Computed values

At the detailed balance with unit sticking on rev-vdW-DF2 level, AlHI2 adsorbate on Al/Cu-terminated θ-phase CuAl2(101) (remark: this method missed its lab check on binding energies) shows a log10(k_des/s⁻¹) at 200 °C of -1.2, a log10(k_des/s⁻¹) at 300 °C of 1.9 and a log10(k_des/s⁻¹) at 400 °C of 4.0. At the r2SCAN on HSE06 geometries level, the Y-Ga pair (Y_Zr–Ga_Hf) in ZrHfO4 in Pc (polar orthorhombic phase, Hf and Zr in alternate (001) planes, charge -1, spin 1/2, about C1 symmetry, nucleus: Hf with 7 O at 2.03 to 2.28 Å, 4.58 Å from the atom with the most spin) (remark: this charge is never the stable one) shows an integrated spin magnetization in the atom's Voronoi volume of 0.001 electrons. According to RPBE on r2SCAN geometries, Cd diffusion via vacancies in hexagonal TaN in P-6m2 (N-site substitutional–vacancy pair, vacancy also on the N site) (remark: not checked against measurements; a structure wasn't relaxed in its final electronic state; activation energies built on it missed their lab check) has a migration barrier within the (001) plane of 3.46 eV, an upper-bound activation energy for migration in three dimensions of 4.00 eV and an E_saddle,max (solute hops) − E_min (solute–vacancy pair) of 1.46 eV. At the PW6B95-D3(BJ)//ωB97X-D3(BJ) level, the reactant complex of the gas-phase abstraction MoH2(EtCp)2 + CH3 → MoH(EtCp)2 + CH4 (2S+1 = 2) (remark: not checked against measurements) shows a H − H(separated reactants) at 298 K of -2.7 kJ/mol. According to PW6B95-D3(BJ)//ωB97X-D3(BJ), the Ir(CO)4 + OH abstraction channel of the gas-phase O + IrH(CO)4 reaction (remark: the same calculation in ωB97M-V missed its lab check on transition metals' reaction enthalpies; strong spin-orbit coupling is left out) has a heat of reaction ΔH at 298 K of -132.4 kJ/mol. At the PBE0-D3(BJ)//ωB97X-D3(BJ) level, the post-reaction complex of the abstraction ReF6 + SiCl3 → ReF5 + SiCl3F in the gas phase (triplet multiplicity) (remark: not checked against measurements; strong spin-orbit coupling is left out) shows a H − H(separated reactants) at 298 K of -287.9 kJ/mol. At the PBEsol on HSE06 geometries level, the vacancy-N pair (V_In–N_O) in monoclinic ZnGaInO4 in P2/m (Ga and Zn ordered in rows, charge +1, spin 1/2, on the In site with 6 O at a mean 2.19 Å and the O site with 1 Ga and 3 In at a mean 2.15 Å, about C1 symmetry, nucleus: O with 1 N at 1.38 Å, 1 Ga at 2.11 Å and 2 In at 2.42 to 2.44 Å, 1.38 Å from the atom with the most spin) shows a Fermi contact hyperfine coupling a_iso of ¹⁷O of -3.69 MHz, an electron–nuclear dipolar coupling constant T for ¹⁷O (A∥ = A_iso + 2T) of -18.9 MHz, an oxygen-17 quadrupole coupling constant (QCC) of -9.84 MHz and an integrated spin magnetization in the atom's Voronoi volume of 0.112 electrons. At the LAK on r2SCAN geometries level, an In atom (with a share of the trapped electrons; neighbours O at 2.12, 2.15, 2.19 and 2.23 Å; nearest metal In at 2.91 Å; 5.06 Å from the defect) at an O vacancy holding one H (charge -1; as H on metal; the missing O was bonded to 3 In and 1 Ga; nearest metals In at 1.9 Å, In at 2.0 Å, Ga at 2.1 Å, In at 2.7 Å and Ga at 3.7 Å) in a-In-Ga-O (cation ratio In:Ga = 3:1) (remark: such values missed their lab check, which had only other elements; a learned potential made the glass; it may ionize in a larger cell; metals trap two of the electrons, and in HSE06 such forms are almost never as stable as charge +1) shows an indium-115 quadrupolar coupling C_Q of 267 MHz and an asymmetry parameter of the nuclear quadrupole interaction of 0.48. According to r2SCAN+rVV10, a gain peak (mostly the C-H stretch of CH2 bonded to two C; the higher in wavenumber of 2 such) in the infrared difference spectrum (after less before, reacting groups only, field normal to the surface, 20 cm-1 line width) of the step Ru(EtCp)2 → C14H17Ru* + H* (Ru(EtCp)2 dissociates at a C-H bond of an ethyl's CH3) on p(2×2)-O on Ir(111) at a quarter monolayer in fcc hollows (1.0 nm² surface cell) (remark: not checked against measurements; the product may have lower forms) has an increase in infrared intensity per cell (equivalent single line of the same height) of 6.2 km/mol. At the PBEsol ΔSCF on r2SCAN geometries level, Ga on Si's site next to interstitial F in 4H-SiC in P63mc (4H polytype, charge 0, on the Si site with 4 C at 1.89 to 1.90 Å, atom: F with 1 C at 1.47 Å and 1 Ga at 1.83 Å, part of the defect) (remark: such values missed their lab check, which had only other elements) shows a F 1s core-level binding energy shift relative to substitutional F on the C site in charge state +1 of -0.64 eV. According to RPBE//rev-vdW-DF2, Hf–CH3 bond cleavage in adsorbed Hf(CH3), giving Hf* + CH3*, on Hf/N-terminated HfN(100) has an energy barrier for the surface reaction from the adsorbed initial state of 1.10 eV. At the LC-ωPBE-D3(BJ)/SMD//B3LYP-D4 level, the aqueous cleavage of the Si-Si bond of Si(SiH3)F2-SiH3 (a cluster model of silicon) by OH⁻ (4 further explicit waters, etchant at 1 mol/L, associative path) (remark: this method missed its lab check; the change with temperature is unreliable) shows a log10 of the Eyring rate constant per bond (s⁻¹) at 80 °C and 1 M etchant of 4.2. According to optB88-vdW//rev-vdW-DF2, Al(CH3)F2 on Al-terminated NiAl(100) (remark: the same calculation in rev-vdW-DF2 missed its lab check) has an adsorption energy E_ads (negative = bound) of -2.59 eV and an energy of formation from Al(s), CH4(g), HF(g) and H2(g) of -4.94 eV. At the PBEsol level, Bi at the Σ11 (332)[1-10] symmetric tilt grain boundary in bcc Mo (A = 0.93 nm² per solute) (remark: only its sign in r2SCAN was checked against measurements) shows a Rice-Wang change in cleavage work per impurity atom (negative when embrittling), impurity left in place on cleavage of -2.14 eV. At the PBEsol on HSE06 geometries level, the Nb-N pair (Nb_Zr–N_O) in monoclinic ZrO2 (charge +1, spin 1/2, on the O site with 3 Zr at a mean 2.09 Å, about C1 symmetry, nucleus: Zr with 6 O at 2.03 to 2.27 Å and 1 N at 2.25 Å, 2.25 Å from the atom with the most spin) (remark: this charge is never the stable one) shows an integrated spin magnetization in the atom's Voronoi volume of -0.007 electrons. According to r2SCAN+rVV10, a Si atom (bonded to 3 H and N; one of 2 alike) of intact adsorbed trisilylamine on clean (001)-oriented monoclinic HfO2 surface (surface coverage 0.95 nm⁻²) (remark: the surface is metastable, as it has a lower form; at best metastable, as a reacted form is lower; a bond of the surface opens) has a Si–H bond length of 1.48 Å, a Si–N bond length of 1.75 Å and a height above the topmost non-hydrogen atom of the adsorbate-free surface of 3.5 Å. According to RPBE//rev-vdW-DF2, adsorbed CH3CHO on the Al/Cu-terminated (001) facet of the η2 phase of CuAl (lattice parameters a > c > b) (remark: the same calculation in rev-vdW-DF2 missed its lab check on binding energies) has a ΔG of adsorption at 200 °C and a pressure of 10 Pa, harmonic adsorbate model of 0.12 eV, a ΔG of adsorption at 300 °C and a pressure of 10 Pa, harmonic adsorbate model of 0.39 eV and a ΔG of adsorption at 400 °C and a pressure of 10 Pa, harmonic adsorbate model of 0.66 eV. According to r2SCAN+rVV10, the reaction Si-H + HBr → Si-Br + H2 of one molecule with one Si-H bond in silicon-rich amorphous SiN:H containing 13 at.% hydrogen (modeled as Si52N56H16) (lowest among the bonds of this kind examined) (remark: barely checked against measurements; the glass is a bond-switching model; probably about 0.2 eV too low, to judge by coupled cluster on molecules; the molecule may have easier ways to react) has a transition-state energy relative to the gas-phase molecule and pristine glass of -0.03 eV. At the harmonic transition-state theory on r2SCAN+rVV10//rev-vdW-DF2 level, the reaction Ni(dmap)* → Ni(CH3N(CH3)CH2C(CH3)O)* + H* on Al-terminated Ni2Al3(10-11) (dmap: 1-dimethylamino-2-propoxide) (remark: the same calculation in rev-vdW-DF2 missed its lab check on barriers) shows a log10 of the rate constant of the forward reaction in s⁻¹ at 200 °C of -0.5, a log10 of the rate constant of the forward reaction in s⁻¹ at 300 °C of 1.9, a log10 of the rate constant of the forward reaction in s⁻¹ at 400 °C of 3.7 and a 300 °C reverse rate constant per site at unit coverages, log10(k/s⁻¹) of 4.6. According to r2SCAN+rVV10, a shorted capacitor of wurtzite Al0.75Y0.25N (0001) between C-ended TaC(111) electrodes (8 cation planes thick, ordered alloy with zigzag chains of the rarer cation, rock-salt TaC strained to fit the film, abrupt single-domain model, at the interface that the polarization points away from) (remark: not checked against measurements; the electrode is strained by up to 6.2%) has an areal density of contacts between nitrogen in the film and carbon in the electrode of 10.7 per nm², a minimum N(film)–C(electrode) interatomic distance d_min of 1.43 Å, a mean contact distance between the film's nitrogen and the electrode's carbon atoms of 1.45 Å, an areal density of contacts between yttrium in the film and carbon in the electrode of 8.1 per nm², a minimum Y(film)–C(electrode) interatomic distance d_min of 2.43 Å and a mean contact distance between the film's yttrium and the electrode's carbon atoms of 2.44 Å. According to r2SCAN, an O atom (bonded to 2 In and 1 Ga; 2.76 Å from the defect) at interstitial H (charge -1; as H on metal; nearest metals Zn at 1.7 Å, In at 1.8 Å, Zn at 2.8 Å, Ga at 3.1 Å and In at 3.2 Å) in amorphous phase of In-Ga-Zn-O with 3:1:1 cation stoichiometry (remark: such values missed their lab check; a learned potential made the glass; usually not the lowest form at this charge) has a NQCC C_Q for ¹⁷O of 5.72 MHz and an asymmetry parameter of the nuclear quadrupole interaction of 0.29. At the r2SCAN with semicore states level, a Ga atom (bonded to 4 O at 1.82 to 1.89 Å) (the 3rd highest in coupling of 3 such) in amorphous phase of In-Ga-Zn-O with 1:2:1 cation stoichiometry (pristine, quenched model 6) (remark: such values missed their lab check; a learned potential made the glass) shows a ⁷¹Ga quadrupolar coupling constant C_Q of -16.4 MHz. According to TASK, a Ge vacancy near the interface of pseudomorphic Si on Si0.75Ge0.25(001) (2.1 Å into the Si0.75Ge0.25 from interface 1, site bonded to 4 Si) (remark: one site in one model; one charge is only metastable; a nearby site is lower; a lower state of another sort isn't counted; the same calculation in HSE06 missed its lab check) has an ε(+1/0) − E_VBM, Si0.75Ge0.25 of -0.18 eV. According to r2SCAN, Al on the Si site (Al_Si) in cubic Mo3Si in Pm-3n has a QTAIM atomic charge q(Al) of 1.38 e, an Al site moment, m(Al) of 0 μ_B, a relaxation volume ΔV_rel of 2.2 Å³ and a shortest aluminum-molybdenum distance of 2.75 Å.